First-principles data

IrSbS4 in C2/m, No. 12, at 600 K | r2SCAN+rVV10 | phonon frequency at 50% of cumulative κ_lat (grain size 100 nm) 86 cm-1 | phonon frequency at 90% of cumulative κ_lat (grain size 100 nm) 149 cm-1
RbLuS2 (rubidium lutetium sulfide) in R-3m, No. 166, at 600 K | r2SCAN+rVV10 | 100 × F_cubic/F_harmonic at classical thermal displacements 28 | percentage of the inverse lifetime of heat-carrying phonons due to four-phonon collisions 20 | coherences' conductivity κ_C as a percentage of total lattice thermal conductivity 4
MnVSbO6 in Pbcn | r2SCAN+U | rms displacement u_rms of Mn along [100] at T = 298 K 0.075 Å | r.m.s. amplitude of vibration of manganese parallel to the b axis at 298 K 0.077 Å | 298 K rms displacement ⟨u_c²⟩^(1/2) of manganese atoms 0.075 Å | rms displacement u_rms of V along [100] at T = 298 K 0.064 Å | r.m.s. amplitude of vibration of vanadium parallel to the b axis at 298 K 0.061 Å | 298 K rms displacement ⟨u_c²⟩^(1/2) of vanadium atoms 0.056 Å
YCuO3 (yttrium copper oxide) in Pnma, No. 62 | DFT (r2SCAN) (remark: without LO-TO splitting) | maximum zone-center phonon frequency (no LO-TO splitting) 638 cm-1